Y2AuAl2 (P4/mbm) was studied in DFT (r2SCAN), where its formation energy equals -0.65 eV/atom.